Computed values

DD-PBE0 on HSE06 geometries predicts that Au on Si's site next to C on Si's site in diamond cubic Si [Fd-3m] (charge -1, spin 1, about C3v symmetry, nucleus: Si with 4 Si at 2.35 to 2.38 Å, 5.51 Å from the atom with the most spin, mean of 3 alike) (remark: the isotropic part lacks core polarization) has an A_iso(²⁹Si) of -5.18 MHz and a b(²⁹Si) (A∥ = a + 2b) of -0.50 MHz.

DD-PBE0 on HSE06 geometries gives substitutional tungsten on the silicon site in 4H-SiC (4H polytype, charge +1, spin 1/2, on the quasi-cubic site of Si, about Cs symmetry, nucleus: Si with 4 C at 1.88 to 1.91 Å, 3.17 Å from the atom with the most spin, mean of 2 alike) (remark: the isotropic part lacks core polarization) an A_iso(²⁹Si) of -18.5 MHz and a b(²⁹Si) (A∥ = a + 2b) of -1.12 MHz.